Calculated properties

*SiBrCl$_2$ → *SiBrCl + *Cl on t-MoSi$_2$(112) (tetragonal phase, Si-terminated) by rev-vdW-DF2 (remark: the saddle is mainly another motion than the bond's breaking) → breaking Cl-Si bond distance at the TS 2.22 angstrom, ν‡ (magnitude of the imaginary frequency, fixed slab) 6 1/cm, net charge on the adsorbate at the saddle point (Bader partitioning) -0.44 e, ΔZPE‡ (forward) -0.02 eV
SiClI(ads) → SiI(ads) + Cl(ads) on Si-terminated RhSi(011) (MnP type, axes b < a < c) by rev-vdW-DF2 → breaking Cl-Si bond distance at the TS 3.49 angstrom, ν‡ (magnitude of the imaginary frequency, fixed slab) 104 1/cm, net charge on the adsorbate at the saddle point (Bader partitioning) -0.09 e, ΔZPE‡ (forward) -0.01 eV
TiSi$_2$(131) surface step SiCl$_2$I$_2$(ad) → SiClI$_2$(ad) + Cl(ad) (Strukturbericht C54, Si/Ti-terminated, cell edges a < b < c) by rev-vdW-DF2 (remark: it probably has a faster way to split) → breaking Cl-Si bond distance at the TS 2.66 angstrom, ν‡ (magnitude of the imaginary frequency, fixed slab) 72 1/cm, net charge on the adsorbate at the saddle point (Bader partitioning) -1.09 e, ΔZPE‡ (forward) -0.01 eV